First-principles data

Within r2SCAN+U, ClCoO$_{3}$Sr$_{2}$ in P2/c is found to have a calculated density of 4.80 g/cm3 and an energy relative to competing phases of -32 meV/atom.
As measured, Ca3Al2As4 (C2/c) has a density of 3.71 g/cm³ (X-ray density, X-ray diffraction). Within r2SCAN+rVV10, Ca3Al2As4 in C2/c is found to have a calculated density of 3.66 g/cm3, an energy relative to competing phases of 5 meV/atom and a cohesive energy (E$_{coh}$) of 4.08 eV atom⁻¹.
CuSe$_{2}$V in I$\bar{4}$2d was studied in r2SCAN+rVV10, where its calculated density equals 5.22 g/cm3, its energy relative to competing phases equals 178 meV/atom and its cohesive energy (E$_{coh}$) equals 4.18 eV atom⁻¹.
Cl$_{2}$F$_{3}$HP$_{2}$ in P1 was studied in r2SCAN+D4, where its calculated density equals 1.94 g/cm3 and its energy relative to competing phases equals 69 meV/atom.
Within r2SCAN+rVV10, CaMn$_{7}$O$_{12}$ in Im$\bar{3}$ is found to have a calculated density of 5.17 g/cm3, an energy relative to competing phases of -18 meV/atom, a cohesive energy (E$_{coh}$) of 5.31 eV atom⁻¹ and a total DOS at the Fermi energy of 0.13 per eV per atom.
Nb$_{3}$O$_{6}$Sc in P6$_{3}$22 was studied in PBE, where its calculated density equals 5.77 g/cm3, its energy relative to competing phases equals -49 meV/atom and its cohesive energy (E$_{coh}$) equals 7.08 eV atom⁻¹.
Cs$_{2}$P$_{3}$ in Fmmm was studied in PBE, where its calculated density equals 3.20 g/cm3, its energy relative to competing phases equals -58 meV/atom and its cohesive energy (E$_{coh}$) equals 2.88 eV atom⁻¹.
Experimentally, CrO4Rb2 (Pnma) has a density of 3.518 g/cm³ (298 K). CrO$_{4}$Rb$_{2}$ in C2/m was studied in r2SCAN, where its calculated density equals 3.64 g/cm3, its energy relative to competing phases equals 19 meV/atom and its cohesive energy (E$_{coh}$) equals 4.46 eV atom⁻¹.
Within r2SCAN+U, F$_{6}$FeMg in C2 is found to have a calculated density of 3.06 g/cm3 and an energy relative to competing phases of 95 meV/atom.
As measured, OTi (phase not stated) has a cohesive energy of 6.44 eV per atom. As measured, OTi (rock salt, Fm-3m) has a density of 4888 kg/m³. epsilon-OTi was studied in PBE, where its calculated density equals 5.08 g/cm3, its cohesive energy (E$_{coh}$) equals 6.76 eV atom⁻¹ and its total DOS at the Fermi energy equals 0.12 per eV per atom.
Measurements on Ga2Na2S6Sn (Fdd2) find a density of 3.073 g/cm³ (α, orthorhombic, X-ray density). Ga$_{2}$Na$_{2}$S$_{6}$Sn in Fdd2 was studied in r2SCAN+rVV10, where its calculated density equals 3.08 g/cm3, its energy relative to competing phases equals 2 meV/atom and its cohesive energy (E$_{coh}$) equals 3.71 eV atom⁻¹.
Within r2SCAN, HfTa5SnSb in Pmm2 is found to have a calculated density of 14.56 g/cm3, a cohesive energy (E$_{coh}$) of 6.61 eV atom⁻¹ and a total DOS at the Fermi energy of 1.07 per eV per atom.
Cu$_{3}$K$_{8}$O$_{8}$ in P$\bar{1}$ was studied in r2SCAN, where its calculated density equals 3.43 g/cm3, its energy relative to competing phases equals 47 meV/atom and its cohesive energy (E$_{coh}$) equals 3.33 eV atom⁻¹.
Within PBE, BIrPrPt in P3$_{2}$12 is found to have a calculated density of 13.02 g/cm3, an energy relative to competing phases of 80 meV/atom and a total DOS at the Fermi energy of 0.60 per eV per atom.
Within r2SCAN, FeLaNi$_{2}$ in C2/m is found to have a calculated density of 8.17 g/cm3, an energy relative to competing phases of 118 meV/atom, a cohesive energy (E$_{coh}$) of 4.57 eV atom⁻¹ and a total DOS at the Fermi energy of 0.69 per eV per atom.
Within r2SCAN, MgMn4GeAs2 in Aem2 is found to have a calculated density of 4.75 g/cm3, an energy relative to competing phases of 54 meV/atom and a cohesive energy (E$_{coh}$) of 3.39 eV atom⁻¹.
As measured, FeCl2(H2O)2 (C2/m) has a density of 2.358 g/cm³. Within r2SCAN+U+rVV10, FeCl2·2H2O in Immm is found to have a calculated density of 2.54 g/cm3 and an energy relative to competing phases of 19 meV/atom.
Within r2SCAN+rVV10, Al$_{2}$PtRb$_{2}$S$_{5}$ in Imm2 is found to have a calculated density of 3.87 g/cm3, an energy relative to competing phases of 86 meV/atom and a cohesive energy (E$_{coh}$) of 4.32 eV atom⁻¹.
Within r2SCAN, CaLuRh3Si in R3m (no spin) is found to have a calculated density of 9.08 g/cm3, a cohesive energy (E$_{coh}$) of 5.45 eV atom⁻¹ and a total DOS at the Fermi energy of 0.41 per eV per atom.
ZnBe3Se4 in Pmn21 was studied in r2SCAN+rVV10, where its calculated density equals 4.63 g/cm3, its energy relative to competing phases equals 15 meV/atom and its cohesive energy (E$_{coh}$) equals 3.92 eV atom⁻¹.
As measured, NiO (Fm-3m) has a density of 6.898 g/cm³ (bunsenite, 298 K) and a cohesive energy of 915 kJ/mol (heats of formation). Within r2SCAN+rVV10, bunsenite (NiO) is found to have a calculated density of 6.94 g/cm3 and a cohesive energy (E$_{coh}$) of 5.09 eV atom⁻¹.
Ga$_{3}$Ni$_{5}$ in Cmmm was studied in PBE, where its calculated density equals 8.71 g/cm3, its energy relative to competing phases equals -2 meV/atom, its cohesive energy (E$_{coh}$) equals 4.32 eV atom⁻¹ and its total DOS at the Fermi energy equals 0.54 per eV per atom.
CuGe$_{4}$Ho$_{2}$O$_{12}$ in P$\bar{1}$ was studied in r2SCAN, where its calculated density equals 5.86 g/cm3 and its energy relative to competing phases equals 27 meV/atom.
As measured, InVO4 (phase not stated) has a density of 4.61 g/cm³ (crystalline phase). Within r2SCAN+U, InVO4 in Cmcm is found to have a calculated density of 4.69 g/cm3.
F$_{3}$LiMn in R3 was studied in r2SCAN, where its calculated density equals 3.52 g/cm3 and its cohesive energy (E$_{coh}$) equals 4.45 eV atom⁻¹.
Within r2SCAN, η-CNi$_{6}$W$_{6}$ is found to have a calculated density of 15.31 g/cm3, an energy relative to competing phases of 3 meV/atom, a cohesive energy (E$_{coh}$) of 6.48 eV atom⁻¹ and a total DOS at the Fermi energy of 0.83 per eV per atom.
Within r2SCAN+rVV10, ClPSr$_{2}$ in R$\bar{3}$m is found to have a calculated density of 3.40 g/cm3, an energy relative to competing phases of -33 meV/atom and a cohesive energy (E$_{coh}$) of 4.16 eV atom⁻¹.
Within PBE, Al$_{4}$Cu$_{9}$Pt$_{3}$ in P$\bar{4}$3m is found to have a calculated density of 9.91 g/cm3, an energy relative to competing phases of 57 meV/atom, a cohesive energy (E$_{coh}$) of 4.26 eV atom⁻¹ and a total DOS at the Fermi energy of 0.32 per eV per atom.
MgTiS2Cl2 in P-3m1 was studied in r2SCAN+rVV10, where its calculated density equals 2.77 g/cm3, its energy relative to competing phases equals 21 meV/atom and its cohesive energy (E$_{coh}$) equals 4.44 eV atom⁻¹.
AgCs$_{2}$CuF$_{6}$ in I4/mmm was studied in r2SCAN, where its calculated density equals 5.61 g/cm3, its energy relative to competing phases equals -22 meV/atom and its cohesive energy (E$_{coh}$) equals 3.58 eV atom⁻¹.
Experimentally, PSc (Fm-3m) has a density of 3.28 g/cm³ (X-ray) and a cohesive energy of 1062 kJ/mol (heats of formation). Within r2SCAN, NaCl-type PSc is found to have a calculated density of 3.35 g/cm3, a cohesive energy (E$_{coh}$) of 5.40 eV atom⁻¹ and a total DOS at the Fermi energy of 0.103 per eV per atom.
Within r2SCAN+U, C$_{2}$CuMnO$_{6}$ in P2$_{1}$/c is found to have a calculated density of 4.01 g/cm3 and an energy relative to competing phases of 1 meV/atom.